Simulation summary

PbZnAg2S4 (space group I-42m) (at a pressure of 3 GPa) was studied in HSE06, where its volume per atom equals 22.8 Å³ per atom.

MgInZr2 (space group P4/mmm) was studied in PBEsol, where its DOS within ~0.2 eV of EF equals 0.893 states/eV per atom, its ⟨vF⟩ equals 3.198 10⁵ m/s, its polycrystalline shear modulus in the Voigt-Reuss-Hill approximation equals 32.34 GPa, its VRH-averaged elastic modulus E equals 85.79 GPa, its elastic constant C11 equals 104.4 GPa and its elastic constant C12 equals 84.00 GPa.